DFT results

With r2SCAN+rVV10//rev-vdW-DF2, we obtain for the reaction cyclo[C(CHCH)CH(O)CHCHCHCH]* + O* → cyclo[C(CHC)CH(O)CHCHCHCH]* + OH* on Ru(10-11) (remark: the same calculation in rev-vdW-DF2 missed its lab check) an activation barrier from the separately adsorbed reactants of 1.31 eV.